Calculated properties

Q: What does HSE06 hybrid DFT give for Ca_Nb in NbIr [P4/mmm] (1 in 16)?
A: The density of states within about 0.4 eV of the Fermi level is 0.671 states/eV per atom.

Task: estimate the DFT (PBEsol) result for Cu₂ZnAlSe₄ [I4̄2m].
Answer: density of states within about 0.4 eV of the Fermi level 0.476 states/eV per atom

Q: What does WC give for Ta₃B₄ [Immm]?
A: The density of states within about 0.4 eV of the Fermi level is 0.272 states/eV per atom.

Q: What does HSE06 hybrid DFT give for neutral Oᵢ in AuCu₂Sn₃ [P3̄m1] (36-atom cell)?
A: The density of states within about 0.4 eV of the Fermi level is 0.289 states/eV per atom.

Task: estimate the vdW-DF-C09 result for La₂YPt₂ [P4/mbm].
Answer: density of states within about 0.4 eV of the Fermi level 0.961 states/eV per atom

Q: What does r2SCAN meta-GGA give for CaMnRuGe₂ [I4̄m2]?
A: The density of states within about 0.4 eV of the Fermi level is 0.436 states/eV per atom, the spin polarisation near the Fermi level is -14.00 % and the largest spin moment on one atom is 3.485 μB.

Q: What does r2SCAN meta-GGA give for neutral Ag_Bi (site 2 of 2) in PtAgBi₂O₆ [R3] (30-atom cell) (remark: doubtful: the average over energy may be far from the value at the Fermi level itself, and can even change the other way)?
A: The density of states within about 0.4 eV of the Fermi level is 0.301 states/eV per atom.

Task: estimate the r²SCAN+rVV10 result for IrCo₅ [P6̄2m].
Answer: density of states within about 0.4 eV of the Fermi level 0.813 states/eV per atom, spin polarisation near the Fermi level -63.05 % and largest spin moment on one atom 1.934 μB

Task: estimate the r2SCAN meta-GGA result for In6P2As3Sb [P2/m].
Answer: density of states within about 0.4 eV of the Fermi level 0.437 states/eV per atom

Task: estimate the HSE06 hybrid DFT result for Si₇C₅ [Pm].
Answer: density of states within about 0.4 eV of the Fermi level 0.124 states/eV per atom

Task: estimate the LDA (VWN) result for Sc₄PtAu₂Zn [R3̄m].
Answer: density of states within about 0.4 eV of the Fermi level 0.766 states/eV per atom

Task: estimate the AM05 result for Mg7YZn5 [Cm].
Answer: density of states within about 0.4 eV of the Fermi level 0.335 states/eV per atom

Q: What does MS-B86bl give for Ti₃AgAl₄ [P2/m]?
A: The density of states within about 0.4 eV of the Fermi level is 0.684 states/eV per atom.

Q: What does r2SCAN meta-GGA give for Ag₂AlTeSe₄ [P1]?
A: The density of states within about 0.4 eV of the Fermi level is 0.351 states/eV per atom.

Q: What does MS-PBEl give for SrCoIrGe₂ [F222]?
A: The density of states within about 0.4 eV of the Fermi level is 0.347 states/eV per atom.

Q: What does WC give for C_P in CrPd₅P [P4/mmm] (1 in 4)?
A: The density of states within about 0.4 eV of the Fermi level is 0.689 states/eV per atom, the spin polarisation near the Fermi level is 68.89 %, the net spin moment of the cell is 13.28 μB and the largest spin moment on one atom is 3.324 μB.

Q: What does r2SCAN meta-GGA give for VPd₂Ag [P4/mmm]?
A: The density of states within about 0.4 eV of the Fermi level is 0.829 states/eV per atom.

Q: What does DFT (PBEsol) give for RuPtAl4 [R-3m]?
A: The density of states within about 0.4 eV of the Fermi level is 0.453 states/eV per atom.

Q: What does r²SCAN+rVV10 give for Fe₂Ni₇ [P3̄1m]?
A: The density of states within about 0.4 eV of the Fermi level is 0.895 states/eV per atom, the spin polarisation near the Fermi level is -64.45 % and the largest spin moment on one atom is 2.998 μB.

Q: What does rVV10 give for Y substituting for Zr in ZrTe2 [P63mc] (25% Y)?
A: The density of states within about 0.4 eV of the Fermi level is 0.408 states/eV per atom.

Task: estimate the revTPSS result for Co_Fe in LaFeSn₃ [I4mm] (1 in 5).
Answer: density of states within about 0.4 eV of the Fermi level 0.557 states/eV per atom

Q: What does r²SCAN+SOC give for WSn₃S₄Se₄ [R3m]?
A: The density of states within about 0.4 eV of the Fermi level is 0.400 states/eV per atom.

Task: estimate the SOGGA result for hollandite-type KCr₄O₈.
Answer: density of states within about 0.4 eV of the Fermi level 0.352 states/eV per atom, spin polarisation near the Fermi level 99.60 % and largest spin moment on one atom 2.255 μB

Task: estimate the HSEsol result for Ga_B (site 1 of 3) in yttrium tetraboride (YB₄) [P4/mbm] (1 in 32).
Answer: density of states within about 0.4 eV of the Fermi level 0.102 states/eV per atom